DFT results

orthorhombic Sb2Se3 (space group Pnma) (-2.25% biaxial strain in the (100) plane) was studied in HSE06@PBE (remark: doubtful: the k-points may have missed a band edge, or a crossing of bands), where its calculated bandgap energy equals 1.27 eV. In experiments on unstrained Sb2Se3 (orthorhombic, Pnma), the band gap is 1.2 eV.